DFT results

We ran r²SCAN on trigonal Pt2YbBa2 (P-3m1) and found that its ΔHf is -0.85 eV/atom.
When tetragonal Ca4LiSb2N (I-4m2) is calculated with r²SCAN, the ΔHf is -1.17 eV/atom.
We ran r²SCAN on tetragonal PdSrSi3 (I4mm) and found that its lowest principal value of ρe-ph at 300 K from the r2SCAN functional is 18.73 micro-ohm cm, its ρ_max/ρ_min over crystal directions in r2SCAN is 2.03, its phonon-limited resistivity at 77 K from the Ziman formula (r2SCAN) is 2.89 micro-ohm cm, its temperature coefficient of resistivity (TCR) due to electron-phonon scattering at 300 K is 0.381 % per K, its electron transport lifetime τtr at 300 K (Drude model, r2SCAN) is 7.9 fs and its Drude plasma frequency calculated with r2SCAN is 5.25 eV.
We ran r²SCAN on TiTcH3 (P4/nmm) and found that its ρ is 6.46 g/cc, its energy relative to the most stable decomposition products is 59 meV/atom, its cohesive energy (E_coh) is 3.89 eV/atom and its density of states at the Fermi level is 0.40 per eV per atom.
We ran HSE06 on rhombohedral W3Nb5Li5O24 (R3) and found that its computed energy gap is 4.52 eV.
We ran r2SCAN+rVV10 on orthorhombic arsenic trisulfide (As2S3) (Cmc21) and found that its net spin moment is 0.00 μ_B/atom.
When tetragonal WKO2N (P4mm) is calculated with r²SCAN (remark: without LO-TO splitting), the highest phonon wavenumber at q = 0 (without LO–TO splitting) is 1049 cm^-1.
When rhombohedral Sc2NS (R-3m) is calculated with PBEsol, the ρ is 4.06 g/cc and the density of states at the Fermi level is 0.35 per eV per atom.